Computed values

AgCu2Al(110) surface in No. 99, t_film = 10.9 Å
functional: hybrid DFT (HSE06)
DOS within ~0.2 eV of E_F: 0.287 states/eV per atom

CrGe2 in Pnma, (001) surface, 12.3 Å film
functional: DFT (PBEsol)
DOS within ~0.2 eV of E_F: 0.529 states/eV per atom
spin polarisation in the vicinity of the Fermi level: -3.81 %
maximum local spin moment: 2.682 μ_B